DFT results

compound & space group & system & method & remark & result \\
\hline
amorphous oxide of In and Ga in the atomic ratio 1:2 & - & Ga atom (bonded to 5 O; 3.89 Å from the defect) at interstitial H (charge -1; as H on metal; nearest metals Ga at 1.5 Å, In at 2.7 Å, Ga at 2.8 Å, Ga at 3.5 Å and Ga at 3.6 Å) & HSE06 on r2SCAN geometries & such values missed their lab check; a learned potential made the glass; usually not the lowest form at this charge; includes a lasting rearrangement of the glass & C_Q(⁷¹Ga) -25.3 MHz \\
Rh & Fm$\bar{3}$m & (111) cleavage through a layer of substitutional Pt on Rh sites, 4.0 Pt per nm² or 1 per 4 primitive cells of the plane, neutral cell, cut between atomic planes 2.19 Å apart, with Pt on the relaxed surface after cleaving & r²SCAN & r2SCAN probably overstates the clean faces' magnetism & vacuum work function (of the face with Pt) 5.25 eV \\
Zn$_2$SnO$_4$ (P$_{4122}$) with Hf/(Hf+Zn) = 3.12% (7.7×10²⁰ cm⁻³) & - & periodic array of neutral dopants, site beside 6 O, at the undoped r2SCAN lattice, no spin-orbit coupling & LAK on r2SCAN geometries & the same calculation in HSE06 missed its lab check & computed dopant-induced band-gap change ΔE$_g$ between host-derived band edges -0.039 eV \\
Al-As hydrolysis step in acidic wet etching of AlAs (modeled by the Al(OH)$_2$(H$_2$O)-AsH$_2$ cluster) with aqueous H$_3$O⁺ & - & 3 further explicit waters, etchant at 1 mol/L, an alternative to the lowest path found, hydrolysis & LC-ωPBE-D3(BJ)/SMD//B3LYP-D4 & this method missed its lab check; the metal has fewer neighbors than in many solids, so may react far more easily than its film; the metal may hold too few waters; ωB97M-V's barriers on metals are below measured ones & largest free energy barrier at 25 °C measured from the reactants or any preceding minimum 42.0 kJ/mol \\
β-Ga$_2$O$_3$ & - & arsenic atom occupying a gallium lattice site, on the Ga site with 4 O neighbours at a mean 1.84 Å, net spin 0 μB at charge +2 and 1 μB at charge +1 & r2SCAN + one-dimensional multiphonon theory with HSE06 coupling & one charge is never the lowest (negative U); from an extrapolated curve; other routes probably dominate; such values missed their lab check badly, and real capture can be far faster & electron trapping cross-section at 300 K, direct multiphonon mechanism, trap charge +2 before capture 6.9e-15 cm² \\
BiSbTe$_3$ & P2/m & germanium atom occupying a bismuth lattice site, an ordered alloy & HSE & this method missed its lab check & highest stable charge state 0.00 e; lowest stable charge state -1 e \\
near-interface H_i at the Al$_{0.25}$Ga$_{0.75}$N(0001)/Al$_2$O$_3$ interface & - & 4.6 Å into the amorphous Al2O3 from interface 2, the N face, (000-1), of Al0.25Ga0.75N against Al2O3, bonded to 1 O at charge +1, bonded to 1 Al at charge -1 & TASK & one site in one model; shallow levels aren't counted; its depth differs with its charge & stable defect charge at E$_F$ − E$_V$ = 0, with E$_V$ that of Al$_{0.25}$Ga$_{0.75}$N 1 e; equilibrium charge state with E$_F$ at the conduction band edge of Al$_{0.25}$Ga$_{0.75}$N -1 e \\
wurtzite AlN & P6$_3$mc & hafnium atom occupying an aluminum lattice site complexed with a beryllium atom occupying an aluminum lattice site, charge -1, spin 1/2, about C1 symmetry, nucleus: Be with 4 N at 1.77 to 1.94 Å, part of the defect, 2.92 Å from the atom with the most spin & HSE & - & isotropic hyperfine coupling constant for ⁹Be -0.71 MHz; axial hyperfine constant (A∥ − a$_{iso}$)/2 of the ⁹Be nucleus -0.21 MHz; ⁹Be quadrupole coupling constant 0.42 MHz; EFG asymmetry (V$_{xx}$ − V$_{yy}$)/V$_{zz}$ 0.84; Voronoi atomic spin population ρ 0.004 electrons; p-projected spin magnetization within the atom's PAW sphere 0.001 electrons \\